At the B3LYP-D4/C-PCM with 12 explicit outer waters level, the aqueous species Zn(CH4N2S)(H2O)5²⁺ (octahedral, singlet, ligand bound by 1 S; ligand, in any protonation state: thiourea) shows a mean coordination bond length ⟨Zn–S_lig⟩ of 2.501 Å, a ⟨r(Zn–OH2)⟩ of 2.163 Å, a hydrogen-bond number NHB (donor: solute, acceptor: outer waters) of 9 and a H-bond count with outer waters (solute as acceptor) of 3.